C4H21NO6 in P21/m; r2SCAN+rVV10; electrons per atom (filled shells, C 2p): 3.0; band centre from the valence band top (filled shells, C 2p): -4.20 eV; electrons per atom (filled shells, H 1s): 0.5; band centre from the valence band top (filled shells, H 1s): -5.79 eV; electrons per atom (filled shells, O 2p): 5.0; band centre from the valence band top (filled shells, O 2p): -4.02 eV
C13H9MnNO5 in Imma; r2SCAN+rVV10; electrons per atom (filled shells, C 2p): 2.5; band centre from the valence band top (filled shells, C 2p): -6.27 eV; electrons per atom (filled shells, O 2p): 4.7; band centre from the valence band top (filled shells, O 2p): -4.78 eV
LiTl in Cmce, no. 64; DFT-r2SCAN; electrons per atom (filled shells, Tl 6s): 1.5; band centre from the Fermi level (filled shells, Tl 6s): -6.27 eV; electrons per atom (filled shells, Tl 6p): 2.1; band centre from the Fermi level (filled shells, Tl 6p): -2.20 eV
HfPd6Zn5 in Cmmm; DFT-r2SCAN; electrons per atom (filled shells, Hf 5d): 3.0; band centre from the Fermi level (filled shells, Hf 5d): -3.49 eV; electrons per atom (filled shells, Pd 4d): 9.4; band centre from the Fermi level (filled shells, Pd 4d): -3.65 eV; electrons per atom (filled shells, Zn 3d): 10; band centre from the Fermi level (filled shells, Zn 3d): -7.61 eV
TlAgPbF6 in P42nm; DFT-r2SCAN; electrons per atom (filled shells, Pb 6s): 1.9; band centre from the valence band top (filled shells, Pb 6s): -5.41 eV; electrons per atom (filled shells, Pb 6p): 0.6; band centre from the valence band top (filled shells, Pb 6p): -4.36 eV; electrons per atom (filled shells, F 2p): 5.6; band centre from the valence band top (filled shells, F 2p): -3.80 eV
TiFeSi₂ in Immm, no. 71; DFT-r2SCAN; electrons per atom (filled shells, Ti 3d): 3.1; band centre from the Fermi level (filled shells, Ti 3d): -2.30 eV; electrons per atom (filled shells, Fe 3d): 7.0; band centre from the Fermi level (filled shells, Fe 3d): -2.58 eV; electrons per atom (filled shells, Si 3p): 2.9; band centre from the Fermi level (filled shells, Si 3p): -4.42 eV
angelellite (Fe₄O₃(AsO₄)₂); r2SCAN+U; electrons per atom (filled shells, Fe 3d): 5.6; band centre from the valence band top (filled shells, Fe 3d): -5.55 eV; electrons per atom (filled shells, As 4s): 0.5; band centre from the valence band top (filled shells, As 4s): -9.44 eV; electrons per atom (filled shells, As 4p): 1.2; band centre from the valence band top (filled shells, As 4p): -5.48 eV
YCoGa₃ in Pm3̄m, no. 221; DFT-r2SCAN; electrons per atom (filled shells, Ga 4p): 2.1; band centre from the Fermi level (filled shells, Ga 4p): -3.53 eV
TiNiRhGa in F4̄3m, no. 216; DFT-r2SCAN; electrons per atom (filled shells, Ti 3d): 2.8; band centre from the Fermi level (filled shells, Ti 3d): -2.67 eV; electrons per atom (filled shells, Ni 3d): 8.8; band centre from the Fermi level (filled shells, Ni 3d): -2.55 eV; electrons per atom (filled shells, Rh 4d): 8.3; band centre from the Fermi level (filled shells, Rh 4d): -3.39 eV
BaSrPdAg in F4̄3m, no. 216; DFT-r2SCAN; electrons per atom (filled shells, Ba 5p): 6.0; band centre from the Fermi level (filled shells, Ba 5p): -13.98 eV; electrons per atom (filled shells, Pd 4d): 9.7; band centre from the Fermi level (filled shells, Pd 4d): -2.50 eV; electrons per atom (filled shells, Ag 4d): 9.9; band centre from the Fermi level (filled shells, Ag 4d): -5.10 eV
C16H14N4O in P21; r2SCAN+rVV10; electrons per atom (filled shells, N 2p): 3.2; band centre from the valence band top (filled shells, N 2p): -4.28 eV
Y3Al3Cr2O12 in Ia-3d; r2SCAN+U; electrons per atom (filled shells, O 2p): 5.1; band centre from the valence band top (filled shells, O 2p): -3.26 eV
K2Np2PuSe6 in C2/m; r2SCAN+rVV10; electrons per atom (filled shells, Pu 5f): 5.2; band centre from the Fermi level (filled shells, Pu 5f): -1.29 eV; electrons per atom (filled shells, Se 4p): 4.6; band centre from the Fermi level (filled shells, Se 4p): -2.50 eV
Y4IrPd3 in Pmm2; DFT-r2SCAN; electrons per atom (filled shells, Y 4d): 1.9; band centre from the Fermi level (filled shells, Y 4d): -2.36 eV; electrons per atom (filled shells, Pd 4d): 9.3; band centre from the Fermi level (filled shells, Pd 4d): -3.42 eV; electrons per atom (filled shells, Ir 5d): 8.2; band centre from the Fermi level (filled shells, Ir 5d): -2.31 eV
La₂Ni₃AuGa₄ in P4̄m2, no. 115; DFT-r2SCAN; electrons per atom (filled shells, Au 5d): 9.5; band centre from the Fermi level (filled shells, Au 5d): -5.26 eV; electrons per atom (filled shells, Ga 4s): 1.2; band centre from the Fermi level (filled shells, Ga 4s): -6.48 eV; electrons per atom (filled shells, Ga 4p): 2.3; band centre from the Fermi level (filled shells, Ga 4p): -2.75 eV
Y₄GeSb₂Te in P2/m, no. 10; r2SCAN+rVV10; electrons per atom (filled shells, Te 5p): 4.5; band centre from the Fermi level (filled shells, Te 5p): -3.88 eV
InBi₂ in P2₁/m, no. 11; r2SCAN+rVV10; electrons per atom (filled shells, In 5s): 1.4; band centre from the Fermi level (filled shells, In 5s): -4.83 eV; electrons per atom (filled shells, In 5p): 1.7; electrons per atom (filled shells, Bi 6s): 1.8; band centre from the Fermi level (filled shells, Bi 6s): -10.73 eV; electrons per atom (filled shells, Bi 6p): 3.1
Pb2NiPuO8 in Cmmm; r2SCAN+U; electrons per atom (filled shells, Pb 6s): 0.9; band centre from the valence band top (filled shells, Pb 6s): -7.17 eV; electrons per atom (filled shells, Pb 6p): 0.8; band centre from the valence band top (filled shells, Pb 6p): -3.61 eV; electrons per atom (filled shells, Ni 3d): 8.2; band centre from the valence band top (filled shells, Ni 3d): -2.57 eV
C₃₆H₂₀F₈N₄O₈ in P1̄, no. 2; r2SCAN+rVV10; electrons per atom (filled shells, N 2p): 3.5; band centre from the valence band top (filled shells, N 2p): -5.67 eV; electrons per atom (filled shells, F 2p): 5.2; band centre from the valence band top (filled shells, F 2p): -6.00 eV
ZrAg₂Zn₃ in P4/mmm, no. 123; DFT-r2SCAN; electrons per atom (filled shells, Zr 4d): 3.6; band centre from the Fermi level (filled shells, Zr 4d): -1.60 eV; electrons per atom (filled shells, Ag 4d): 9.9; band centre from the Fermi level (filled shells, Ag 4d): -5.33 eV; electrons per atom (filled shells, Zn 3d): 10; band centre from the Fermi level (filled shells, Zn 3d): -7.55 eV
YTeO₃(NO₃) in Cmce, no. 64; r2SCAN+rVV10; electrons per atom (filled shells, Y 4d): 1.1; band centre from the valence band top (filled shells, Y 4d): -3.11 eV; electrons per atom (filled shells, N 2p): 1.8; band centre from the valence band top (filled shells, N 2p): -8.60 eV; electrons per atom (filled shells, Te 5s): 1.3; band centre from the valence band top (filled shells, Te 5s): -7.66 eV
YMn3Ge2 in C2/m; DFT-r2SCAN; electrons per atom (filled shells, Y 4d): 2.2; band centre from the Fermi level (filled shells, Y 4d): -2.57 eV; electrons per atom (filled shells, Mn 3d): 5.6; band centre from the Fermi level (filled shells, Mn 3d): -3.21 eV; electrons per atom (filled shells, Ge 4s): 1.4; band centre from the Fermi level (filled shells, Ge 4s): -9.29 eV
RbKFe₄S₆ in Amm2, no. 38; DFT-r2SCAN; electrons per atom (filled shells, S 3p): 4.8; band centre from the valence band top (filled shells, S 3p): -2.90 eV
Mn5Ge3 in P63/mcm; DFT-r2SCAN; electrons per atom (filled shells, Mn 3d): 5.8; band centre from the Fermi level (filled shells, Mn 3d): -2.59 eV; electrons per atom (filled shells, Ge 4s): 1.5; band centre from the Fermi level (filled shells, Ge 4s): -9.74 eV; electrons per atom (filled shells, Ge 4p): 3.3; band centre from the Fermi level (filled shells, Ge 4p): -4.12 eV